Simulation summary

| Crystal | Symmetry | System | Functional | Remark | Result |
|---|---|---|---|---|---|
| ordered MgZr0.5Ti0.5O3 | P4/mmm, tetragonal | - | PBEsol | doubtful | hole mass (harmonic mean over directions) 1.578 m_e |
| Ba3ZrSn2O9 | Cmmm | - | PBEsol | doubtful | hole mass (harmonic mean over directions) 1.092 m_e |
| Sr2ZrSnO6 | P4/m, tetragonal | under biaxial strain of +1% in the (110) plane | PBEsol | - | hole mass (harmonic mean over directions) 1.132 m_e; energy relative to the unstrained cell 2.687 meV/atom; mean in-plane stress, positive in tension 3.392 GPa |
| hexagonal La2O2S | - | - | PW91 | - | hole mass (harmonic mean over directions) 1.603 m_e |
| ordered Cd0.75Zn0.25I2 | - | 2D sheet | r2SCAN | - | hole mass (harmonic mean over directions) 0.530 m_e |
| SnHfSi2O8 | Pmmm, orthorhombic | - | PBE | - | hole mass (harmonic mean over directions) 2.216 m_e |
| PbCaHf2O6 | I-42m, tetragonal | - | r2SCAN | - | hole mass (harmonic mean over directions) 1.313 m_e |
| In3Cl2I | P-6m2 | - | PBE | - | hole mass (harmonic mean over directions) 0.267 m_e |
| ordered SnZr0.5Ti0.5O3 | P4mm, tetragonal | - | LDA | - | hole mass (harmonic mean over directions) 0.445 m_e |
| ordered GeS0.125Se0.875 | Pm, monoclinic | - | r²SCAN+rVV10 | - | hole mass (harmonic mean over directions) 0.405 m_e |
| NaTaS3 | R3c, rhombohedral | - | PBE | - | hole mass (harmonic mean over directions) 0.929 m_e |
| CsNaNiF6 | F-43m, cubic | - | PBE+U | doubtful | hole mass (harmonic mean over directions) 4.810 m_e |
| ordered PbZr0.5Ti0.5O3 | P4mm, tetragonal | under biaxial strain of +2.4% in the (001) plane | PBEsol | - | hole mass (harmonic mean over directions) 0.550 m_e; energy relative to the unstrained cell 8.890 meV/atom; mean in-plane stress, positive in tension 4.701 GPa |
| ordered Hf0.5Zr0.5Cl4 | P2, monoclinic | +1.5% biaxial strain parallel to (001), zero out-of-plane strain | GLLB-SC | doubtful | hole mass (harmonic mean over directions) 2.165 m_e |
| Cs2NaAlCl6 | Fm-3m, cubic | -3% biaxial strain parallel to (001), zero out-of-plane strain | PBE+D3(BJ) | doubtful | hole mass (harmonic mean over directions) 1.472 m_e |
| Si2As2O | Cmc21, orthorhombic | - | PBEsol | - | hole mass (harmonic mean over directions) 0.594 m_e |